{"formula": "junction of (001)-oriented rock-salt TaC with (111)-oriented face-centered cubic rhodium", "case": "bottom layer named first, 3:5 surface-cell coincidence, residual strain ≤ 2.2%, close-packed rows at 14° to those of the preceding crystal", "xc": "r²SCAN", "remark": "an idealized interface", "net charge per unit area of the bottom TaC from Bader analysis [e/nm²]": 2.2, "Bader charge transfer per unit area, top Rh (positive when this Rh donates electrons) [e/nm²]": -2.2}